| crystal | case | theory | remark | mole fraction (at the temperature where the vapor pressure is 1 Torr) |
|---|---|---|---|---|
| gaseous Zn2(C17H32N3)2(Et)2 in the saturated vapor over solid Zn2(C17H32N3)2(Et)2 (C17H32N3 has SMILES CCN(CC)C(=NC1CCCCC1)[N-]C1CCCCC1) | molecular crystal, space group P-1 | PBE0-D4//rev-vdW-DF2 | the same calculation in rev-vdW-DF2 missed its lab check on differences between like compounds; melting and decomposition are ignored; this method overstates metal-organics' vapor pressures, on average over tenfold; a very soft mode may overstate the entropy and pressure | 0.019 |